{"formula": "Ni₄Zn₃Ge (110) surface", "sg": "Im3̄m, #229", "case": "slab: large", "xc": "r2SCAN", "hydrogen adsorption energy calculated with the r²SCAN functional [eV]": -0.66, "oxygen adsorption energy calculated with the r²SCAN functional [eV]": 0.04, "E_ads(H) − E_ads(O) (r2SCAN) [eV]": -0.69}
{"formula": "Ir₂Ga₂Sn (102) surface", "sg": "P4̄c2, #116", "case": "slab: large", "xc": "r2SCAN", "hydrogen adsorption energy calculated with the r²SCAN functional [eV]": -0.63}
{"formula": "Co₃Ir (0001) surface", "sg": "R3̄m, #166", "case": "slab: large", "xc": "r2SCAN", "hydrogen adsorption energy calculated with the r²SCAN functional [eV]": -0.21, "sulfur adsorption energy calculated with the r²SCAN functional [eV]": -1.29, "E_ads(H) − E_ads(S) (r2SCAN) [eV]": 1.09}
{"formula": "Co2Ir", "sg": "P-3m1", "case": "(0001) surface, slab: large", "xc": "r2SCAN", "hydrogen adsorption energy calculated with the r²SCAN functional [eV]": -0.28, "sulfur adsorption energy calculated with the r²SCAN functional [eV]": -1.53, "E_ads(H) − E_ads(S) (r2SCAN) [eV]": 1.25}